At the transition-state theory on r2SCAN+rVV10 level, the reaction O-H* + Ru(tmm)(CO)3 → O-Ru(CO)3(tmm·H)* (Ru(tmm)(CO)3 = tricarbonyl(trimethylenemethane)ruthenium) at a full inhibitor layer of aniline (bound by aniline + OH* → C6H6N* + H2O; 4.5 per nm²), less one molecule per cell, on a-Al2O3 with a surface OH coverage of 7.2 per nm² (surface cell area 1.11 nm², p = 10 Pa) (remark: not checked against measurements; a surface atom is drawn up, over an unknown barrier; from a constrained structure, not a true saddle; one patch of a glass that a learned potential made; the final products' energy is unknown; the slab has a lower form; with estimated vibrations) shows a common logarithm of the net per-site reaction rate in s⁻¹ at 150 °C, competition from other reactions ignored of -39.9, a common logarithm of the net per-site reaction rate in s⁻¹ at 250 °C, competition from other reactions ignored of -32.6 and a common logarithm of the net per-site reaction rate in s⁻¹ at 350 °C, competition from other reactions ignored of -27.6.
At the transition-state theory on r2SCAN+rVV10 level, the reaction O-H* + Ru(tmm)(CO)3 → O-Ru(CO)3(tmm·H)* (Ru(tmm)(CO)3 = tricarbonyl(trimethylenemethane)ruthenium) at a full inhibitor layer of methanesulfonic acid (bound by MeSO3H + OH* → CH3SO3* + H2O; 0.7 per nm²) on methylated amorphous SiO2 (a model of SiOCH), with 2.8 Si-CH3 and 1.4 OH per nm² (1.45 nm² cell, gas at 10 Pa) (remark: not checked against measurements; one patch of a glass that a learned potential made; the product can fall back, so it assumes a further step that takes 1 s; the slab may have a lower form; with estimated vibrations) shows a common logarithm of the net per-site reaction rate in s⁻¹ at 150 °C, competition from other reactions ignored of -26.3, a common logarithm of the net per-site reaction rate in s⁻¹ at 250 °C, competition from other reactions ignored of -23.9 and a common logarithm of the net per-site reaction rate in s⁻¹ at 350 °C, competition from other reactions ignored of -22.3.
According to transition-state theory on optB88-vdW//r2SCAN+rVV10, the reaction N-H* + Ru(EtCp)2 → N-Ru(EtCp)* + EtCpH (Ru(EtCp)2 = bis(ethylcyclopentadienyl)ruthenium) at a full inhibitor layer of butyltrihydroxysilane (bound by Si(nBu)(OH)3 + NH2* → SiC4H11O3* + NH3; 3.4 per nm²) on amorphous Si3N4 film surface with NH2 and NH site densities of 4.3 and 4.3 nm⁻², respectively (surface cell area 1.16 nm², p = 10 Pa) (remark: not checked against measurements; from a constrained structure, not a true saddle; its edge-sharing tetrahedra may be unusually reactive; one patch of a glass that a learned potential made; the final products' energy is unknown; the slab has a lower form; with estimated vibrations) has a common logarithm of the net per-site reaction rate in s⁻¹ at 150 °C, competition from other reactions ignored of -64.0, a common logarithm of the net per-site reaction rate in s⁻¹ at 250 °C, competition from other reactions ignored of -52.0 and a common logarithm of the net per-site reaction rate in s⁻¹ at 350 °C, competition from other reactions ignored of -43.9.
At the transition-state theory on optB88-vdW//r2SCAN+rVV10 level, the reaction HfCp2Cl2 → C10H9Cl2Hf* + H* (by C-H scission; HfCp2Cl2 = dichlorobis(cyclopentadienyl)hafnium) at a full inhibitor layer of acetylacetone (enol) (bound by Hacac → C5H7O2* + ½ H2; 2.5 per nm²) on bare Ru(0001) (1.57 nm² cell, gas at 10 Pa) (remark: not checked against measurements; an unconfirmed saddle; assumes that the H is carried off; the inhibitors move aside, over an unknown barrier; with estimated vibrations) shows a common logarithm of the net per-site reaction rate in s⁻¹ at 150 °C, competition from other reactions ignored of -9.8, a common logarithm of the net per-site reaction rate in s⁻¹ at 250 °C, competition from other reactions ignored of -8.3 and a common logarithm of the net per-site reaction rate in s⁻¹ at 350 °C, competition from other reactions ignored of -7.2.